Computed values

VW3 [Fm-3m] / DFT (r2SCAN) / density of states within about 0.4 eV of the Fermi level 0.425 states/eV per atom / highest zone-centre vibration of the computed cell 290.9 cm⁻¹
Ge2Pb [C2/m] / hybrid DFT (HSE06) / density of states within about 0.4 eV of the Fermi level 0.204 states/eV per atom
Ge2IrMnY [F222] / r²SCAN+rVV10 / density of states within about 0.4 eV of the Fermi level 0.412 states/eV per atom / spin polarisation near the Fermi level 47.13 % / largest spin moment on one atom 3.554 μB
Hf3Zn2CdGa6 [C2/m] / WC / density of states within about 0.4 eV of the Fermi level 0.297 states/eV per atom